DFT results

## N₃Zr₄ [Cmmm]
r²SCAN+D3(BJ) results
theoretical E_gap: 0.00 eV